Simulation summary

Q: What does r2SCAN meta-GGA give for SmSF in P4/nmm?
A: The elastic tensor component C11 is 188 GPa, the elastic tensor component C12 is 73.3 GPa, the elastic tensor component C13 is 79.7 GPa, the elastic tensor component C33 is 168 GPa, the elastic tensor component C44 is 58.4 GPa and the elastic tensor component C66 is 74.9 GPa.